[r²SCAN] AlN(000-1) contacted by ScNi2: interfacial energy per unit area (γ_int) = 1.65 J/m2
[r²SCAN] H-terminated diamond(110) contacted by Pb: interfacial energy per unit area (γ_int) = -0.53 J/m2